DFT results

We ran DFT (PBEsol) on the (001) surface of CsRbPdGe2 (space group P-1) and found that its surface energy per unit area is 0.24 J m-2.
We ran HSE06 hybrid DFT on Li₄Mg₅Ta₂O₁₂ (space group F222, no. 22) and found that its theoretical VBM–CBM gap is 4.84 eV.